Computed values

Formula & System & Functional & Hirshfeld charge on the Pt atom [e] & Hirshfeld charge on the hydroxo ligand [e] & Hirshfeld charge on the hexafluoroacetylacetonato ligand [e] \\
\hline
gaseous Pt(OH)(hfac) & name: (hexafluoroacetylacetonato)(hydroxo)platinum & ωB97X-D3(BJ) & 0.42 & -0.23 & -0.19 \\